Computed values

r²SCAN predicts that Ba2ZnGe3 [Fmmm] has a R at λ = 450 nm of 39 %, a R at λ = 550 nm of 43 %, a R at λ = 633 nm of 38 % and a R at λ = 650 nm of 37 %. r2SCAN+rVV10 predicts that Bi2 Sn2 Te5 [P-3m1] has a R at λ = 450 nm of 71 %, a R at λ = 550 nm of 62 %, a R at λ = 633 nm of 61 % and a R at λ = 650 nm of 60 %. r²SCAN gives Ge1 Te1 Zr2 [R3m] a R at λ = 450 nm of 44 %, a R at λ = 550 nm of 47 %, a R at λ = 633 nm of 46 % and a R at λ = 650 nm of 47 %. r2SCAN+rVV10 gives K4Ag3Br10 [I4/mmm] a R at λ = 450 nm of 2 %, a R at λ = 550 nm of 9 %, a R at λ = 633 nm of 15 % and a R at λ = 650 nm of 17 %. r²SCAN predicts that Ta2Co3P [P63/mmc] has a R at λ = 450 nm of 51 %, a R at λ = 550 nm of 51 %, a R at λ = 633 nm of 59 % and a R at λ = 650 nm of 60 %. r2SCAN+rVV10 gives In1 Se3 Sn2 [I4/mmm] a R at λ = 450 nm of 59 %, a R at λ = 550 nm of 55 %, a R at λ = 633 nm of 53 % and a R at λ = 650 nm of 53 %. r²SCAN gives Ta5Ga2Ge [I4/mcm] a R at λ = 450 nm of 45 %, a R at λ = 550 nm of 48 %, a R at λ = 633 nm of 50 % and a R at λ = 650 nm of 51 %. r²SCAN predicts that As1 Cu1 Pd3 [P2₁/m] has a R at λ = 450 nm of 54 %, a R at λ = 550 nm of 57 %, a R at λ = 633 nm of 58 % and a R at λ = 650 nm of 59 %. r²SCAN predicts that As2 Mg1 Zr1 [R-3m] has a R at λ = 450 nm of 30 %, a R at λ = 550 nm of 33 %, a R at λ = 633 nm of 48 % and a R at λ = 650 nm of 51 %. r²SCAN predicts that Cu5 Pd6 Pt1 [Cmmm] has a R at λ = 450 nm of 57 %, a R at λ = 550 nm of 64 %, a R at λ = 633 nm of 68 % and a R at λ = 650 nm of 69 %. r2SCAN+rVV10 predicts that Sb1 Se3 Y4 [I4/mmm] has a R at λ = 450 nm of 19 %, a R at λ = 550 nm of 11 %, a R at λ = 633 nm of 28 % and a R at λ = 650 nm of 38 %. r²SCAN predicts that Ag4 Pt3 [C2/m] has a R at λ = 450 nm of 56 %, a R at λ = 550 nm of 61 %, a R at λ = 633 nm of 63 % and a R at λ = 650 nm of 63 %.